According to DFT-r2SCAN, C₃HS₅Cl (P1) (element: C) has an avg. screening shift (C 1s) of -0.07 eV.